| Crystal | Symmetry | System | Method | Remark | Result |
|---|---|---|---|---|---|
| alpha-Al2O3 | R-3c, no. 167 | pair made of aluminum-site yttrium and aluminum-site yttrium, charge 0, atom: Y with 7 O at 2.06 to 3.04 Å, part of the defect | DFT-r2SCAN | - | net Bader charge on Y in the ground state 2.17 e |
| additional yttrium atom in the amorphous Ti47N33O20 matrix | - | initially placed in the largest voids and relaxed, averaged over sites | DFT-r2SCAN | a learned potential made the glass | Bader charge of Y at the transition state of the easiest hop 1.97 e; QTAIM atomic volume of Y at the saddle point of the hop with the smallest migration barrier 12.8 Å^3; magnetic moment of Y at the saddle point of the lowest-barrier hop 0 Bohr magnetons; first-neighbor distance of Y at the saddle of the hop with the lowest activation energy 2.15 Å |
| bixbyite-phase Y2O3(111) after hydroxylation, with 3.1 OH/nm² in bridging positions | - | surface Y atom (bonded to 6 O, and to S of the adsorbate; 1.5 Å below the adsorbate-free surface's top heavy atom) beside reacted EtSH (split into C2H5S (on Y) and H (on O)), adsorbate coverage of 0.52 per nm² | r2SCAN on r2SCAN+rVV10 geometries | other products may be lower | Y Bader charge (ground state) 2.21 e; final-state partial charge on Y from Bader analysis, including the charge of the core hole 2.49 e |